Simulation summary

In2GaAlP4 (space group Pmm2); GGA-PBE; unit-cell edge length a 4.042 Å; cell length b 8.084 Å; lattice constant c 5.749 Å